DFT results

CuFeSb (P4/nmm, no. 129) | DFT (PBEsol) | polycrystalline transverse sound velocity: 2.409 km/s | Debye temperature from elastic constants: 323.2 K
C₅Nb₂Ta₄ (C2/m, no. 12), Cl at the C position (site 3 of 3), Cl doping level: 6.67% | r2SCAN meta-GGA | DOS within ~0.4 eV of EF: 0.323 states/eV per atom
Th3P4-type La₃Se₄, Zr at the La position, 1-in-12 replacement | r2SCAN meta-GGA | substitution energy E_sub: 2.33 eV
Y2Ni3Cu (P63/mmc), (10-10) surface, 4.4 Å film | r2SCAN meta-GGA | workfunction: 3.20 eV
AsSbSnSr₂ (P1̄, no. 2), Si at the As position, 1-in-6 replacement | r2SCAN meta-GGA | M_tot per cell: 1 μB | highest spin moment of any atom: 0.208 μB
(101̄0) AlCoTi surface (P6̄2m, no. 189), d_slab = 19.9 Å | r2SCAN meta-GGA | γ_surf: 2.25 J m-2
(101̄0) SiTi₂ surface (P6₃/mmc, no. 194), d_slab = 15.2 Å | r2SCAN meta-GGA | γ_surf: 2.49 J m-2
Mn₃N₂ (manganese(II) nitride), (101) thin film, roughly 11 Å in thickness, outermost Mn sites occupied by Fe | vdW-DF-C09 | net magnetic moment μ: 0.85 μ_B/atom